DFT results

| compound | space group | functional | remark | energy of mixing from Ba3NiRu2Ir3As6 and Ba3NiRu2Ir3Sb6 in the F222 structure [meV/atom] |
|---|---|---|---|---|
| Ba₃NiRu₂Ir₃Sb₅As | P1 | r2SCAN+rVV10 | doubtful: it includes the strain energy of another functional's geometry | 4.612 |